Simulation summary

F6Fr2InK (space group Fm-3m, #225)
functional: DFT (r2SCAN)
field gradient Vzz (Fr): 0.00 ×10²¹ V/m²
field gradient Vzz (K): 0.00 ×10²¹ V/m²
field gradient Vzz (In): 0.00 ×10²¹ V/m²
field gradient Vzz (F): 6.80 ×10²¹ V/m²
field gradient's asymmetry (F): 0.00

HfN3Ti2 (space group Immm, #71)
functional: DFT (r2SCAN)
field gradient Vzz (Hf): -7.23 ×10²¹ V/m²
field gradient's asymmetry (Hf): 0.18
quadrupole coupling size (Hf): 589 MHz
highest NQR line (Hf): 126 MHz
field gradient Vzz (Ti): 0.30 ×10²¹ V/m²
field gradient's asymmetry (Ti): 0.28

Sc3O3N (space group P21/m)
functional: DFT (r2SCAN)
field gradient Vzz (N): 1.47 ×10²¹ V/m²
field gradient's asymmetry (N): 0.45
quadrupole coupling size (N): 0.728 MHz
highest NQR line (N): 0.628 MHz

BiBr6CaK (space group P-31c, #163)
functional: r2SCAN+rVV10
field gradient Vzz (K): 0.041 ×10²¹ V/m²
field gradient's asymmetry (K): 0.00
quadrupole coupling size (K): 0.059 MHz
highest NQR line (K): 0.030 MHz
field gradient Vzz (Ca): 0.177 ×10²¹ V/m²
field gradient's asymmetry (Ca): 0.00

Pd2Y2Zn15 (space group R-3m, #166)
functional: DFT (r2SCAN)
field gradient Vzz (Y): -1.78 ×10²¹ V/m²
field gradient's asymmetry (Y): 0.00
field gradient Vzz (Pd): 2.81 ×10²¹ V/m²
field gradient's asymmetry (Pd): 0.00
quadrupole coupling size (Pd): 44.9 MHz
highest NQR line (Pd): 13.5 MHz

Fe3Mo2Si (space group P63/mmc, #194)
functional: DFT (r2SCAN)
field gradient Vzz (Mo): -4.56 ×10²¹ V/m²
field gradient's asymmetry (Mo): 0.00
quadrupole coupling size (Mo): 2.43 MHz
highest NQR line (Mo): 0.728 MHz
field gradient Vzz (Fe): -4.30 ×10²¹ V/m²
field gradient's asymmetry (Fe): 0.65

InPd4Zn8 (space group Pmm2, #25)
functional: DFT (r2SCAN)
field gradient Vzz (In): 10.7 ×10²¹ V/m²
field gradient's asymmetry (In): 0.20
quadrupole coupling size (In): 199 MHz
highest NQR line (In): 33.1 MHz

Zr2Rh3Pt3 (space group Pmmm)
functional: DFT (r2SCAN)
field gradient Vzz (Zr): 0.65 ×10²¹ V/m²
field gradient's asymmetry (Zr): 0.80
quadrupole coupling size (Zr): 2.79 MHz
highest NQR line (Zr): 0.762 MHz

K2ThSnS4 (space group P2/m)
functional: r2SCAN+rVV10
field gradient Vzz (Th): 20.3 ×10²¹ V/m²
field gradient's asymmetry (Th): 0.70
quadrupole coupling size (Th): 1528 MHz
highest NQR line (Th): 425 MHz
field gradient Vzz (Sn): 2.63 ×10²¹ V/m²
field gradient's asymmetry (Sn): 0.30

ClCuF (space group Pmmn, #59)
functional: r2SCAN+U+rVV10
field gradient Vzz (Cu): -19.9 ×10²¹ V/m²
field gradient's asymmetry (Cu): 0.09
quadrupole coupling size (Cu): 106 MHz
highest NQR line (Cu): 52.9 MHz
field gradient Vzz (Cl): -14.2 ×10²¹ V/m²
field gradient's asymmetry (Cl): 0.28

CuLa2O6Pt (space group P21/c, #14)
functional: r2SCAN+U
field gradient Vzz (La): -11.0 ×10²¹ V/m²
field gradient's asymmetry (La): 0.72
quadrupole coupling size (La): 54.6 MHz
highest NQR line (La): 11.1 MHz
field gradient Vzz (Cu): 21.3 ×10²¹ V/m²
field gradient's asymmetry (Cu): 0.03

Li2Sn2Zn (space group I41/amd, #141)
functional: DFT (r2SCAN)
field gradient Vzz (Li): 0.02 ×10²¹ V/m²
field gradient Vzz (Zn): 0.87 ×10²¹ V/m²
field gradient's asymmetry (Zn): 0.00
quadrupole coupling size (Zn): 2.56 MHz
highest NQR line (Zn): 0.768 MHz
field gradient Vzz (Sn): 13.7 ×10²¹ V/m²

Hg3SSe2 (space group Cc, #9)
functional: r2SCAN+rVV10
field gradient Vzz (S): 0.69 ×10²¹ V/m²
field gradient's asymmetry (S): 0.28
quadrupole coupling size (S): 1.16 MHz
highest NQR line (S): 0.587 MHz

Co3Ga4Zr2 (space group Fmmm, #69)
functional: DFT (r2SCAN)
field gradient Vzz (Zr): -4.63 ×10²¹ V/m²
field gradient's asymmetry (Zr): 0.99
quadrupole coupling size (Zr): 19.7 MHz
highest NQR line (Zr): 5.22 MHz
field gradient Vzz (Ga): -6.00 ×10²¹ V/m²
field gradient's asymmetry (Ga): 0.60

CrF6TlZn (space group P312, #149)
functional: r2SCAN+U
field gradient Vzz (Tl): -8.06 ×10²¹ V/m²
field gradient's asymmetry (Tl): 0.00
field gradient Vzz (Zn): 1.86 ×10²¹ V/m²
field gradient's asymmetry (Zn): 0.00
quadrupole coupling size (Zn): 5.48 MHz
highest NQR line (Zn): 1.64 MHz

GaPdSc4 (space group Cm, #8)
functional: DFT (r2SCAN)
field gradient Vzz (Pd): 11.5 ×10²¹ V/m²
field gradient's asymmetry (Pd): 0.10
quadrupole coupling size (Pd): 184 MHz
highest NQR line (Pd): 55.0 MHz
field gradient Vzz (Ga): 8.37 ×10²¹ V/m²
field gradient's asymmetry (Ga): 0.71